Simulation summary

We ran the study of adsorption in HSE06 (starting from r2SCAN's structures) on a (11-21)-oriented surface of Zr6NiGa2 (No. 189) (remark: on one of two sides that nearly tie) and found that its nitrogen adsorption energy calculated with the HSE06 hybrid functional is -3.17 eV.